the study of adsorption in HSE06+D4 (starting from r2SCAN's structures) run on strontium yttrate (SrY2O4) (Pnma), (100) facet finished: F adsorption energy (HSE06+D4) = 0.138 eV
DFT-r2SCAN run on Sc4Co3Ru (Im-3m), (310) surface finished: surface energy = 2.10 J m⁻²
DFT-r2SCAN run on Zn2TiGe (P4/mmm), (001) facet finished: surface energy = 1.15 J m⁻²
DFT-r2SCAN run on Ni6Fe5Ge (Immm) finished: bulk modulus B0 = 183 GPa